DFT results

| Crystal | Case | Method | Remark | Result |
|---|---|---|---|---|
| Pt-site Ag in free-standing 1T-PtSe$_{2}$ single layer | - | DFT-HSE06 | a charge is only barely stable; such values missed their lab check | (+/0) CTL above the VBM 0.08 eV; (+/0) CTL below the CBM 1.90 eV; defect level ε(+1/0) with respect to the vacuum level -6.05 eV |
| rutile stannic oxide | substitutional Y impurity at the Sn site, charge -1, no free-carrier scattering, 1e20 defects/cm³, averaged over directions | PBEsol (partly with r2SCAN force constants) + T-matrix and Boltzmann transport | the same calculation in r2SCAN missed its lab check on dopants that give free carriers; the defect's scattering is probably a little low | κ$_{L}$ at 200 K 51.7 W/m-K; κ$_{L}$ at 400 K 24.2 W/m-K; κ$_{L}$ at 600 K 15.7 W/m-K |
| a 6-atom Al cluster on hydroxylated α-Al2O3(0001), with 15.3 bridging OH per nm² | lowest heaped or upright form | r2SCAN+rVV10 | - | closest Al···Al contact within the cluster 2.49 Å; nearest-neighbor distance to a surface O atom 1.90 Å; m$_{s}$ of the cluster (Hirshfeld, net) 0.0 μB; E$_{adh}$, frozen free-cluster reference (positive = bound) 3.78 eV |
| O diffusion along the Σ5 (310)[001] symmetric tilt grain boundary in bcc Mo | - | DFT-r2SCAN | this method missed its lab check | E$_{a}$ along [001], with any defect formation energy included 0.87 eV; E$_{a}$ along [1$\bar{3}$0], with any defect formation energy included 0.97 eV |
| bare Cu(111) surface | reaction B2H6 → H* + B2H5* (dissociative adsorption), 0.88 nm² cell | r2SCAN+rVV10 | this method missed its lab check on barriers | energy barrier measured from the adsorbed state 0.35 eV; transition-state energy relative to the separated reactants 0.08 eV; backward reaction barrier 0.66 eV; overall kinetic barrier (largest cumulative energy climb between any state and a later one) 0.35 eV |
| amorphous HfO$_{2}$ with 6.7 OH/nm² | WCl5 adsorbed, 1.19 nm² cell, gas at 10 Pa | transition-state theory on HSE06-D3(BJ)//r2SCAN+rVV10 | not checked against measurements; includes a rearrangement of the surface; one patch of a glass that a learned potential made | log10 θ$_{eq}$ of the intact molecule at 250 °C, neglecting reactions 0.0 |
| an isolated pair of neutral Na and Pb atoms | lowest electronic state found, spin-unrestricted | scalar-relativistic r2SCAN | - | net number of unpaired electrons at 2 Å 3; net number of unpaired electrons at 2.2 Å 3; net number of unpaired electrons at 2.4 Å 3; net number of unpaired electrons at 2.6 Å 3 |
| gas-phase elimination of atomic chlorine from InCl(OH)⁺ yielding In(OH)⁺ | - | ωB97M-V//ωB97X-D3(BJ) | not checked against measurements | energy of dissociation at 0 K 3.20 eV |
| initially bare TiN(100), then modified (N replaced by 2 O: 8.4 per nm²) | recoil ejection of O from the surface, kick along the outward normal to the O atom, which has 2 O-Ti bonds to the surface and is outermost, 0.71 nm² cell at 0 K, one trajectory after a recoil of 11.01 eV | r2SCAN molecular dynamics | - | restoring force on the oxygen atom at t = 4.76 fs 4.38 eV/Å; restoring force on the oxygen atom at t = 10.06 fs 5.78 eV/Å; restoring force on the oxygen atom at t = 15.39 fs 4.93 eV/Å; restoring force on the oxygen atom at t = 23.5 fs 2.27 eV/Å; restoring force on the oxygen atom at t = 33.53 fs 1.45 eV/Å; restoring force on the oxygen atom at t = 43.43 fs 0.90 eV/Å |
| gas-phase reaction GeH3(SiMe3) → GeH3 + SiMe3 | - | CCSD(T)//PBE0-D3(BJ) | - | BDE at 298 K 318.0 kJ/mol |
| gas-phase reaction BH2(iBu) → BH + isobutane | - | r2SCAN-D4//PBE0-D3(BJ) | not checked against measurements; the saddle lies below the separated products | enthalpy of activation at 298 K (one step) 372.0 kJ/mol |
| Si/CoSi$_{2}$(110) adlayer system with atomic Si on the mixed Co/Si termination | 1.21 nm² cell | r2SCAN+rVV10//rev-vdW-DF2 | not checked against measurements; lies above a mixture of thinner and denser layers in rev-vdW-DF2 | mean formation energy per adsorbate at 2.5 per nm², against SiH$_{4}$(g) and H$_{2}$(g) -0.28 eV; mean formation energy per adsorbate at 4.9 per nm², against SiH$_{4}$(g) and H$_{2}$(g) -0.32 eV; mean formation energy per adsorbate at 7.4 per nm², against SiH$_{4}$(g) and H$_{2}$(g) -0.27 eV; mean formation energy per adsorbate at 9.9 per nm², against SiH$_{4}$(g) and H$_{2}$(g) -0.30 eV |